DFT results

HSE predicts that In substituting for Hf near the a-HfO2/a-InGaZn4O7 interface (z = 0.7 Å into a-HfO2 (z = 0 at interface 1), bonding neighbors: 5 O) (remark: one site in one model; this method missed its lab check) has a transition level above valence band of amorphous InGaZn4O7 (+1/-1) of 1.54 eV, a transition level below conduction band of amorphous InGaZn4O7 (+1/-1) of 0.94 eV, a transition level above valence band of amorphous HfO2 (+1/-1) of 1.26 eV and a transition level below conduction band of amorphous HfO2 (+1/-1) of 4.29 eV.
HISS gives V_O near the a-Al2O3/a-InGaZn4O7 interface (distance from interface 1 into the amorphous Al2O3: 0.7 Å) (remark: one site in one model; a metastable level in HSE06; includes a wider rearrangement of the stack; the same calculation in HSE06 missed its lab check) a transition level above valence band of amorphous InGaZn4O7 (+1/0) of 3.10 eV.